First-principles data

HSE06 run on LiInTe2 (space group P-3m1) finished: theoretical electronic band gap = 0.78 eV [experimental value: LiInTe2 (chalcopyrite, I-42d): band gap = 1.46 eV]
r2SCAN run on hexagonal ErSi2 (remark: not the ground state) finished: average volume per atom = 18.6 Å³ per atom
HISS+SOC run on ordered PtSi0.75Ge0.25 (space group Pm), uniaxial [001] strain of -3% finished: average volume per atom = 14.9 Å³ per atom
PBEsol run on LaAu2ZnGa (space group I-4m2) finished: bulk elastic modulus = 102 GPa